According to PBEsol, monoclinic AlGaO₃ has a mixing energy relative to Ga₂O₃ and Al₂O₃ in the C2/m structure of 24.61 meV/atom.